DFT results

Formula	Space group	Case	Theory	Remark	Result	experiment
Sn$_{3}$SSe$_{3}$Te$_{2}$	No. 156	fixed Pt$_{3}$SSe$_{3}$Te$_{2}$ cell	HSE06+D3(BJ)	doubtful: it relaxed to a cell whose proportions differ from the given one's by over 8%	density of states within about 0.2 eV of the Fermi level 0.242 states/eV per atom	-
cubic FeLaO$_{3}$	No. 221	-	r²SCAN+rVV10	-	density of states within about 0.2 eV of the Fermi level 0.309 states/eV per atom; spin polarisation near the Fermi level -37.44 %; largest spin moment on one atom 3.479 μB	FeLaO3 (orthorhombic perovskite, Pnma): ordered moment = 4.4 μB (for Fe, neutron diffraction)
AlCr$_{3}$	No. 225	fixed Co$_{3}$Al cell	DFT (PBEsol)	-	density of states within about 0.2 eV of the Fermi level 1.026 states/eV per atom; mean Fermi velocity 2.836 10⁵ m/s; largest spin moment on one atom 0.000 μB	-
TiTa2Mo	P4/mmm	-	LDA (VWN)+SOC	-	density of states within about 0.2 eV of the Fermi level 1.335 states/eV per atom; mean Fermi velocity 3.826 10⁵ m/s	-
CaSc2Cu3	P4/mmm	-	HSE12s	-	density of states within about 0.2 eV of the Fermi level 0.678 states/eV per atom	-
Ga$_{2}$La$_{3}$	No. 139	(001) plane strained biaxially by -3%	r2SCAN meta-GGA	-	density of states within about 0.2 eV of the Fermi level 1.079 states/eV per atom; energy relative to the unstrained cell 6.557 meV/atom; mean in-plane stress, positive in tension -0.883 GPa	-
GaV	No. 63	(001) plane strained biaxially by -0.75%	DFT-LDA	-	density of states within about 0.2 eV of the Fermi level 0.540 states/eV per atom; mean Fermi velocity 2.827 10⁵ m/s; energy relative to the unstrained cell 1.102 meV/atom; mean in-plane stress, positive in tension -1.938 GPa	-
ordered Hf$_{0.5}$Zr$_{1.5}$CN	No. 65	-	DFT (PBEsol)	-	density of states within about 0.2 eV of the Fermi level 0.255 states/eV per atom; shear modulus (Hill average) 186.4 GPa; Young's modulus (Hill average) 450.6 GPa; Poisson's ratio (Hill average) 0.209; longitudinal speed of sound in a polycrystal 7.663 km/s; transverse speed of sound in a polycrystal 4.650 km/s	-
Au$_{2}$YGe$_{2}$	No. 139	fixed YPd$_{2}$Ge$_{2}$ cell	DFT (PBEsol)	-	density of states within about 0.2 eV of the Fermi level 0.236 states/eV per atom	-
Sn$_{2}$Mg	No. 12	fixed InSn$_{2}$ cell	DFT-LDA	-	density of states within about 0.2 eV of the Fermi level 0.516 states/eV per atom; mean Fermi velocity 10.20 10⁵ m/s	-
SnCuNi$_{2}$	No. 139	-	rev-vdW-DF2	-	density of states within about 0.2 eV of the Fermi level 0.604 states/eV per atom; mean Fermi velocity 5.066 10⁵ m/s	-
L10 PtV	-	(001) plane strained biaxially by -2%	HSE12s+SOC	-	density of states within about 0.2 eV of the Fermi level 0.421 states/eV per atom; mean Fermi velocity 7.023 10⁵ m/s; energy relative to the unstrained cell 21.32 meV/atom; mean in-plane stress, positive in tension -13.46 GPa	-